Simulation summary

| Formula | Case | Method | Remark | Result |
|---|---|---|---|---|
| wurtzite AlN | Fe substituting for Al, neutral, 5 unpaired electrons | HSE06 (partly with r²SCAN force constants) + T-matrix | not checked against measurements; leaves out scattering by the defect's spin or reorientation | ν_res for phonon scattering 5.8 THz |
| amorphous mixed oxide of indium, gallium and zinc in the atomic proportions 2:3:1 | O atom (bonded to 1 In and 2 Ga at 1.82 to 2.18 Å), defect-free, quenched sample 1 | r²SCAN with semicore states | such values missed their lab check; a learned potential made the glass | ¹⁷O quadrupole coupling constant (C_Q) 4.66 MHz |
| one Y atom on free-standing graphene with a 21.8° tilt boundary of pentagons and heptagons | - | RPBE on r²SCAN+rVV10 geometries | not checked against measurements | energy barrier for passing through the monolayer from the landing site 6.09 eV |
| amorphous mixed oxide of indium, gallium and zinc in the atomic proportions 1:3:2 | O atom (bonded to 1 In and 2 Ga; 3.45 Å from the defect) at an O vacancy (charge 0; the missing O was bonded to 1 In, 1 Ga and 1 Zn; nearest metals Ga at 1.4 Å, Zn at 1.6 Å, In at 2.4 Å, Ga at 3.1 Å and In at 3.4 Å) | HSE06 on r²SCAN geometries | such values missed their lab check; a learned potential made the glass | ¹⁷O quadrupole coupling constant (C_Q) -5.20 MHz |
| low-density amorphous InGaZnO₄ (4.75 g/cm³) | In atom (bonded to 5 O; 3.70 Å from the defect) at an O vacancy holding one H (charge -1; as H on metal; the missing O was bonded to 1 In, 1 Ga and 1 Zn; nearest metals In at 1.7 Å, Zn at 1.8 Å, Ga at 2.3 Å, In at 3.7 Å and In at 4.2 Å) | HSE06 on r²SCAN geometries | such values missed their lab check, which had only other elements; a learned potential made the glass; metals trap two of the electrons, and in HSE06 such forms are almost never as stable as charge +1; the sign means little, as η is near 1 | C_Q(¹¹⁵In) -218 MHz |
| bare (111)-oriented copper surface | surface Cu atom (bonded to 9 Cu, and to Br and Zr of the adsorbate; 0.1 Å above the adsorbate-free surface's top heavy atom; one of 2 alike) beside intact adsorbed ZrBr4, coverage 1.14 per nm² | r²SCAN+rVV10 | - | d_min(Cu–Cu) 2.52 Å; longest Cu–Cu bond length 2.63 Å; Cu–Br(ads) bond length 2.58 Å; Cu–Zr(ads) bond length 3.23 Å |
| gas-phase protolysis IrCp(CO)2 + HCl → IrCl(CO)2 + CpH | - | ωB97M-V//ωB97X-D3(BJ) | this method missed its lab check on activation energies; a lower saddle may exist | enthalpy barrier at 298 K with respect to the free reactants on the singlet potential energy surface 139.3 kJ mol⁻¹ |
| lone ruthenium (Ru) atom on free-standing monolayer h-BN with an isolated B vacancy, lattice stretched 4% in both in-plane directions | where it lands, in a periodic sheet of 71 atoms | r²SCAN+rVV10 | - | HOMO energy referenced to vacuum at the atom-bearing face -4.55 eV; LUMO energy relative to the vacuum level on the atom's side -3.64 eV |